Simulation summary

crystal & symmetry & case & theory & remark & result \\
\hline
orthorhombic HfO$_2$ & #29 & iridium atom occupying a hafnium lattice site ($\mathrm{Ir_{Hf}}$) & r2SCAN & - & Bader charge of the Ir atom in charge state -5 -0.26 e \\
clean a-Al$_2$O$_3$ surface & - & etch step *AlBr + HBr(g) → *AlBr-Br + H (on 1 Br) (HBr splitting its H-Br bond; once the site has reacted with 1 HBr), initial-state d(Al–O) = 1.71, 1.79, 1.82 Å, d(Al–Br) = 2.27 Å, 1.11 nm² surface cell & HSE06-D3(BJ)//r2SCAN+rVV10 & one patch of a glass that a learned potential made & theoretical electronic gap of the starting thin slab model, counting surface states 4.83 eV; position of the slab's highest filled level prior to reaction, with the vacuum level set to zero -7.75 eV; LUMO level of the slab before the etch step (E$_{vac}$ = 0) -2.92 eV; theoretical energy gap E$_g$ of the thin slab with its surface states at the transition state 4.95 eV \\
θ-TaN(0001), with a full layer of NH in the places of the next N & - & Cl atom (in Cl3Ta; bonded to Ta; accepting an H bond from N; Cl-Ta 2.51 Å) of the adsorbed product of the step N-TaCl4* + H → N-TaCl3* + HCl (earlier: TaCl5 binds at N-H and loses Cl as HCl), coverage = 1.12/nm2 & RPBE ΔSCF on r2SCAN+rVV10 geometries & not checked against measurements; an idealized termination; the program warned about the relaxation's electronic state; the slab is probably too thin, so it may be 0.4 eV off; the product may have lower forms & ΔE$_B$(Cl 2p3/2) + Φ(adsorbate-free surface), relative to the average over 5 Cl bonded to Ta in gaseous TaCl$_5$ -5.63 eV \\
Mo((CH$_3$)$_3$CN)2(N(CH$_3$)$_2$)2* → Mo((CH$_3$)$_3$CN)2(CH$_3$NCH$_2$)(N(CH$_3$)$_2$)* + H* on Mo(110) at an B precoverage of 24.0 nm⁻² & - & slab cell with a surface area of 1.75 nm² & harmonic transition-state theory on r2SCAN+rVV10//rev-vdW-DF2 & the same calculation in rev-vdW-DF2 missed its lab check on clean surfaces' barriers; the search may have missed a lower arrangement of the layer; the products may have a lower form, or attract & log10(k$_{rev}$/s⁻¹) at 300 °C, per site at unit coverages 6.3 \\
the reaction Ni(CH3N(CH3)CH2C(CH3)O)(dmap)* → Ni(dmap)* + CH3N(CH3)CH2C(CH3)O* on Ni/Si-terminated NiSi(010) (axes b < a < c) & - & dmap: 1-dimethylamino-2-propoxide & harmonic transition-state theory on optB88-vdW//rev-vdW-DF2 & the same calculation in rev-vdW-DF2 missed its lab check on barriers; the saddle has no imaginary mode on a rigid slab; the surface itself rearranges; an earlier saddle may be higher & log10 of the forward rate coefficient in s⁻¹ at 200 °C 8.8; log10 of the forward rate coefficient in s⁻¹ at 300 °C 9.7; log10 of the forward rate coefficient in s⁻¹ at 400 °C 10.3; log10(k$_{rev}$/s⁻¹) at 300 °C, per site at unit coverages -7.8 \\
OH-terminated α-cristobalite SiO$_2$(101) with 4.9 single Si-OH groups per nm² & - & band of the O-H stretch of OH bonded to Si (one mode per cell) at the reacting site before the step O-SiMe3* + Si2Cl6 → O-Si(SiCl3)Cl2* + SiMe3Cl (earlier: SiMe3(NMe2) binds at O-H and loses NMe2 as HNMe2; SiCl3 = trichlorosilyl), 1.6 nm² per periodic cell & PBEsol & not checked against measurements & IR intensity per cell with the field normal to the surface 32 km/mol \\
tetragonal BaTiO$_3$ & #99 & beryllium atom occupying a titanium lattice site ($\mathrm{Be_{Ti}}$) & DD-RSH-CAM & the perfect host is probably unstable at 0 K & trap level E$_t$ − E$_v$ (+2/+1) 1.17 eV; trap depth E$_c$ − E$_t$ (+2/+1) 3.15 eV \\
shorted thin-film capacitor of wurtzite-structured Al$_{0.67}$Sc$_{0.33}$N(0001) with Ti-terminated TiN(111) as top and bottom electrodes & - & 8 cation layers, zigzag-chain ordered alloy, rock-salt TiN lattice-matched to the film, abrupt monodomain, interfacial electrode metal plane at the top interface substituted by Nb, polarization directed toward the top interface & LDA on r2SCAN+rVV10 geometries & not checked against measurements; the electrode is strained by up to 5.6% & ΔSBH_n (top interface, relative to unmodified) -0.11 eV \\
cubic C & #227 & carbon–germanium complex ($\mathrm{C_{i}}$–$\mathrm{Ge_{C}}$), most favourable atomic arrangement for each defect charge & HSE06 & - & change in charged-state formation energy at E$_F$ = VBM, q = -1, hydrostatic ΔV/V = -1.5% 940 meV; change in charged-state formation energy at E$_F$ = VBM, q = -1, hydrostatic ΔV/V = +1.5% -917 meV; change in defect formation energy at -2% biaxial strain in the (001) plane, most favorable orientation, charge state -1, Fermi level at the VBM 1206 meV; change in defect formation energy at +2% biaxial strain in the (001) plane, most favorable orientation, charge state -1, Fermi level at the VBM -2806 meV; strain-induced shift in formation energy for the lowest-energy defect orientation, uniaxial stress along [110], -1% strain, q = -1, E$_F$ = E$_{VBM}$ 225 meV; strain-induced shift in formation energy for the lowest-energy defect orientation, uniaxial stress along [110], +1% strain, q = -1, E$_F$ = E$_{VBM}$ -768 meV \\
W(110) with no preadsorbed species & - & band of the antisymmetric Si-C stretch of CH3 bonded to Si and W (one mode per cell) at the reacting site after the step SiMe3(NMe2) → SiMe3* + NMe2*, 1.1 nm² per periodic cell & r2SCAN+rVV10 & such values missed their lab check in r2SCAN+rVV10; the product may have lower forms & harmonic vibrational frequency 647 cm⁻¹ \\
adsorbate-free β-Si$_3$N$_4$(0001) & - & surface Si atom (bonded to 4 N; 0.6 Å below the adsorbate-free surface's top heavy atom) beside reacted NF3 (split into N (on N) and 3 × F (on Si)), coverage = 0.67/nm2 & HSE06 ΔSCF on r2SCAN+rVV10 geometries & its lab check passed, but had no case like this; the surface is metastable, as it has a lower form; other products may be lower & BE(Si 2p3/2) relative to E$_{vac}$ of the surface prior to adsorption (single-line experimental calibration) 107.71 eV; ΔE$_B$(Si 2p3/2) relative to the substrate line 0.90 eV \\
dissociation of adsorbed SiH$_2$F into adsorbed SiH$_2$ and adsorbed F on the Si-terminated (021) surface of ZrSi$_2$ (c < a < b setting) & - & - & RPBE//rev-vdW-DF2 & not checked against measurements & energy change of the surface reaction, each species adsorbed on its own -0.04 eV \\